Ge4ZrNbTi2O16 (I222) / PBEsol / density 4.922 g/cm³ / mean distance to the closest neighbouring atom 1.907 angstrom / unit cell dimension a 5.310 angstrom / unit-cell edge length b 9.894 angstrom / c lattice constant 10.61 angstrom / average distance from Zr to its 6 nearest neighbors 2.064 angstrom
WC-type VN, (11-20) face, 8.2 Å thin film / PBE / γ_surf 3.21 J/m²
In (I4/mmm), (110) face, 9.7 Å thin film / MACE-MPA-0 (machine-learned potential) (remark: doubtful) / γ_surf 0.35 J/m²; vs experiment: In (I4/mmm): mean surface energy = 0.63 J/m² (generally measured just below melting point)
Li2NbBiO6 (R3) / r2SCAN+rVV10 (remark: doubtful: the cell and its end members may not have kept one structure) / ΔE_mix vs. R-3 LiNbO3 and R-3 LiBiO3 48.06 meV atom⁻¹
GaAlPAs (P3m1), Si(Ga) (next to 3 As and 1 P), sublattice concentration 1/8 / LDA (remark: doubtful: it includes the strain energy of another functional's geometry) / ΔE_sub 1.19 eV
BaSi2, (11-20) film, about 10 Å thick, with Sr for the outermost Ba / PBE / calculated band gap E_g 0.00 eV
Cd2Al5 (I4/mmm), (100) surface, 4.4 Å film / PBEsol / γ_surf 0.95 J/m²
IrAsI (P3m1), freestanding sheet, 2-layer-thick film / optB88-vdW / density of states within about 0.2 eV of the Fermi energy 0.722 states/eV per atom
hexagonal Laves phase CaMg2, Sc(Ca), sublattice concentration 1/12 / PBEsol (remark: doubtful) / ΔE_sub 0.64 eV
MnZrO3 (R-3) / LDA / largest single-site spin moment (m_max) 4.679 μB
Cd2V2O7 (C2/m), P(O) (site 1 of 3), sublattice concentration 1/21 / r2SCAN+rVV10 / net spin magnetic moment per cell 1 μB / largest single-site spin moment (m_max) 0.359 μB
Ag3Zn, (111)-oriented film, ≈9 Å thick, Ag → Pt substitution at the outermost Ag sites / WC / vacuum work function 5.36 eV
Hf3S5Se (R3) / PET-OMat-S+D3(BJ) (machine-learned potential) / enthalpy of formation -1.65 eV atom⁻¹
Bi2Sb6SeS11 (Pm) / LDA (remark: doubtful: it includes the strain energy of another functional's geometry) / ΔE_mix vs. Cm BiSb3Se6 and Cm BiSb3S6 -2.775 meV atom⁻¹
VSnS4 (P2/m), freestanding sheet, 3-layer-thick film / LDA / density of states within about 0.2 eV of the Fermi energy 0.469 states/eV per atom / spin polarization near the Fermi level 37.41 % / largest single-site spin moment (m_max) 0.583 μB
AgPd3 (Pm-3m) / PBEsol / atomic volume 15.0 Å^3/atom